DFT results

TiI4 adsorbed on Al-terminated γ-TiAl(110) precovered with 8.8 CH3 per nm² (1.37 nm² cell) was studied in rev-vdW-DF2 (remark: the surface itself rearranges; the layer rearranges into a lower form than its reference; the layer has a lower arrangement that the search missed; the search may have missed a lower arrangement of the layer; may include a further rebuilding of the surface; the layer is metastable), where its length of the longest Ti-I bond within the adsorbed species equals 2.62 Å.